Simulation summary

We ran DFT-HSE06 on CaIn2STe3 (C2) and found that its average distance between Te and its 2 nearest neighbours is 2.801 Å and its average distance between S and its 2 nearest neighbours is 2.489 Å.
We ran DFT-r2SCAN on Ag4B4SSe6Te (P1) and found that its average distance between Te and its 2 nearest neighbours is 2.327 Å.